ordered CrHf0.5Zr0.5N2 (Cmmm, orthorhombic), -4.5% biaxial strain in the (001) plane
functional: HSEsol
maximum local spin moment: 3.100 Bohr magnetons

ZrFe2PbO6 (R3, rhombohedral)
functional: r²SCAN
maximum local spin moment: 3.989 Bohr magnetons

TiCo2O5 (Cmcm, orthorhombic)
functional: r²SCAN
maximum local spin moment: 0.000 Bohr magnetons

holmium oxytelluride (Ho2O2Te) (P-3m1, trigonal)
functional: GGA-PBE
maximum local spin moment: 3.716 Bohr magnetons